First-principles data

Compound; Symmetry; Method; Elongation of the Wulff polyhedron; Flatness of the equilibrium crystal shape; Largest {hkl} Wulff area fraction [%]; Weighted surface energy of the Wulff shape [J m⁻²]; Formation energy at a particle size of 5 nm [eV atom⁻¹]; Sphericity Ψ of the equilibrium particle shape
HgSnAs2; I-42d; r2SCAN+rVV10; 1.03; 1; 42; 0.57; 0.091; 0.96
rhombohedral InGeTe2; R-3m; r2SCAN+rVV10; 1; 1.04; 21; 0.39; -0.109; 0.97